DFT results

With DD-PBE0, we obtain for an O vacancy occupied by two H atoms in amorphous InGaZnO4 with a cooling rate of 270 K ps⁻¹ (averaged over sites) (remark: a learned potential made the glass; not checked against measurements) a reaction energy per H atom for vacancy filling by H2 gas (negative if favourable), vacancy charge 0 empty and 0 filled, EF at the conduction band minimum of 0.13 eV and a reaction energy per H atom for vacancy filling by H2 gas (negative if favourable), vacancy charge +2 empty and 0 filled, EF at the conduction band minimum of -0.32 eV.